Al on the Ni site at the (110) twin boundary in MnP-type NiSi, GB solute coverage = 2.94 atoms nm⁻² by r2SCAN (remark: the solute changed the boundary's structure) -> minimum Al-Si distance 2.48 Å, minimum Al-Ni distance 2.51 Å, Bader charge of the Al solute 2.06 e, GB expansion along the plane normal, referenced to the clean GB 0.15 Å